Computed values

Formula	Symmetry	Case	Functional	Remark	Result	observed
AuSbO<sub>4</sub>	C2/c, monoclinic	-	rVV10	-	bulk modulus 37 GPa	-
MoTi<sub>2</sub>ZrGe<sub>2</sub>	P4mm, tetragonal	-	PBEsol	-	bulk resistivity at room temperature 27 μΩ-cm	-
Rb2ThBr2I4	C2/m	-	r²SCAN+D3(BJ)-ATM+SOC	-	atomic volume 43 Å^3/atom	-
HfPd2P2	P-3m1	-	SevenNet-0 (machine-learned potential)	-	C<sub>44</sub> 38.01 GPa; Voigt-Reuss-Hill Poisson ratio ν<sub>VRH</sub> 0.415; isotropic aggregate V<sub>P</sub> 4.542 km s⁻¹; v<sub>t</sub> (polycrystal) 1.727 km s⁻¹; Debye temperature (elastic) 228.9 K	-
wurtzite-stannite Cu2HgGeS4	Pmn21	-	PET-OMAD-S (machine-learned potential)	-	maximum phonon frequency at Γ (simulation cell) 376.5 cm-1	-
PS	C2/c, monoclinic	at a pressure of 4 GPa	r²SCAN+D3(BJ)	-	computed energy gap 1.6 eV	-
Zn3Al2S5Se	R3	-1.5% biaxial strain in the (0001) plane	r²SCAN+D3(BJ)	-	mean high-frequency relative permittivity 5.128; long-wavelength refractive index n<sub>∞</sub> averaged over polarisation directions 2.264; birefringence Δn (n<sub>e</sub> − n<sub>o</sub>) 0.029	-
hexagonal HfB<sub>2</sub>	-	(10-10) plane strained biaxially by +2.25%, remaining dimensions unchanged	PBEsol	-	electronic DOS in a window of about ±0.2 eV centered on the Fermi energy 0.097 states/eV per atom; elastic strain energy 19.65 meV per atom; mean in-plane normal stress in the tension-positive convention 13.82 GPa	-
Sn4Ge	I4/m	-	PBEsol	-	atomic volume 24 Å^3/atom	-
MoTa<sub>2</sub>B<sub>4</sub>	Immm, orthorhombic	-	PBEsol	-	electronic DOS in a window of about ±0.2 eV centered on the Fermi energy 0.339 states/eV per atom; Voigt–Reuss–Hill shear modulus 209.1 GPa; modulus of elasticity (Hill average) 512.4 GPa; Voigt-Reuss-Hill Poisson ratio ν<sub>VRH</sub> 0.225; isotropic aggregate V<sub>P</sub> 7.044 km s⁻¹; v<sub>t</sub> (polycrystal) 4.195 km s⁻¹	-
AuLiBa<sub>2</sub>O<sub>4</sub>	P4/mmm, tetragonal	-	PBEsol	-	formation energy -1.9 eV per atom	-
MgO	-	-	HSE06	-	computed energy gap 6.6 eV	band gap = 7.7 eV (direct, optical)
ZrSn2Se6	R-3	-	rVV10	without LO-TO splitting	highest phonon wavenumber at q = 0 (without LO–TO splitting) 218 cm-1	-
CdBe<sub>3</sub>Te<sub>4</sub>	P-43m, cubic	-	r2SCAN	-	atomic volume 26 Å^3/atom	-
ordered CdS<sub>0.75</sub>Se<sub>0.25</sub>	Cm, monoclinic	-	r2SCAN	-	low-frequency dielectric constant 9	-
Mg<sub>2</sub>BaSeS<sub>2</sub>	Immm, orthorhombic	-1.5% strain applied along the [001] axis	PBEsol	-	atomic volume 23 Å^3/atom	-